HfB2 (P6/mmm), interstitial N, under 1 bar each of NH3 and H2, if no compound forms by PBEsol on rescaled r2SCAN geometries (remark: not checked against measurements) -> common logarithm of the equilibrium N-to-host atom ratio in solid solution at 100 °C -58.5, common logarithm of the equilibrium N-to-host atom ratio in solid solution at 400 °C -31.8, common logarithm of the equilibrium N-to-host atom ratio in solid solution at 800 °C -19.2
Re (P6$_{3}$/mmc), point defect $\mathrm{N_{i}}$, p(N$_{2}$) = 1 bar, compound formation neglected by RPBE on rescaled r2SCAN geometries (remark: the same calculation in r2SCAN missed its lab check on heats of solution) -> common logarithm of the equilibrium N-to-host atom ratio in solid solution at 100 °C -14.2, common logarithm of the equilibrium N-to-host atom ratio in solid solution at 400 °C -9.9, common logarithm of the equilibrium N-to-host atom ratio in solid solution at 800 °C -7.9